LAK on r2SCAN geometries gives an In atom (with a share of the trapped electrons; neighbours O at 2.14, 2.15, 2.29 and 2.31 Å; nearest metal In at 2.80 Å; 5.02 Å from the defect) at interstitial H (charge -1; as a hydroxyl; nearest metals Ga at 2.4 Å, In at 2.6 Å, Zn at 2.9 Å, Ga at 3.1 Å and Ga at 3.3 Å) in amorphous In-Ga-Zn-O (In:Ga:Zn = 1:1:2) (remark: such values missed their lab check, which had only other elements; a learned potential made the glass; metals trap two of the electrons, and in HSE06 such forms are almost never as stable as charge +1; includes a lasting rearrangement of the glass) a quadrupole coupling C_Q of ¹¹⁵In of 325 MHz and a field-gradient asymmetry η of 0.31.